Calculated properties

When CH₃OH adsorbed on Mo(110) already carrying 1.7 C₆H₆ adsorbates per square nanometre (1.75 nm² cell) is calculated with rev-vdW-DF2, the smallest bond length between O of the adsorbate and Mo of the surface is 2.32 angstrom, the intra-adsorbate C–H bond length is 1.10 angstrom, the intra-adsorbate C–O bond length is 1.45 angstrom and the intra-adsorbate O–H bond length is 0.99 angstrom.